First-principles data

Compound; Symmetry; System; Method; Remark; Result
MgCuAl; #107; in the unit cell of MgZnAl; r²SCAN; -; "300 K lattice-scattering resistivity in the basal plane 9.202 μΩ-cm; phonon contribution to the c-axis resistivity at 300 K 9.592 μΩ-cm; electron-phonon coupling strength λ 0.494; electron mean free path λ (300 K) 10.25 nm"
SrCaCuAl; Cm; -; SevenNet-0 (machine-learned potential); -; volume per atom 31.5 Å3/atom
BiTe3; P4/mmm; -; PET-MAD-S 1.6 (machine-learned potential); -; volume per atom 33.1 Å3/atom
AgGaGeSe₄; #82; -; GGA-PBEsol; -; volume per atom 24.4 Å3/atom
TiO; #187; -; DFT-LDA; -; electronic density of states near the Fermi level (within about 0.2 eV) 0.038 states/eV per atom
Pb₂Ag₂SeTeF₂; #99; -; GGA-PBEsol; -; bulk modulus B 62 GPa
KPSSe2; Immm; -; r²SCAN+SOC; -; formation energy -0.68 eV/atom
PtNi₅; #187; +1.5% biaxial (0001) strain at constant perpendicular cell length; HSE; "doubtful; without LO-TO splitting"; maximum zone-center phonon frequency (no LO-TO splitting) 257 cm^-1
MgCd₃Zn₃S₇; #160; -; GGA-PBEsol; -; electron band mass 0.16 m0
Ca₂PdIn; #123; -; PET-OMat-S (machine-learned potential); doubtful: it relaxed to a cell whose proportions differ from the given one's by over 8%; lowest optical-branch frequency at the BZ center (negative for an imaginary mode) 50.84 cm^-1
HfTi3Ga4Sb4; I4mm; -; GGA-PBEsol; -; "longitudinal sound velocity v_l (polycrystalline) 4.613 km/s; transverse wave speed c_T in a polycrystalline solid 2.539 km/s; θ_D from elastic constants 314.6 K"
YWN₃; #11; -; GGA-PBEsol; -; "G_H 41.54 GPa; E_Hill 108.8 GPa; Poisson's ratio (Hill) 0.310; longitudinal sound velocity v_l (polycrystalline) 4.710 km/s; transverse wave speed c_T in a polycrystalline solid 2.474 km/s"